BaSc₂Se₄ (space group Cmcm)
functional: r2SCAN+rVV10
mean Bader basin volume (Ba): 25.6 Å³
mean Bader basin volume (Sc): 11.0 Å³
mean Bader basin volume (Se): 32.9 Å³

Lu₂ZnO₄ (space group Fd3̄m)
functional: r2SCAN
mean Bader basin volume (Lu): 11.5 Å³
mean Bader basin volume (Zn): 12.1 Å³
mean Bader basin volume (O): 14.7 Å³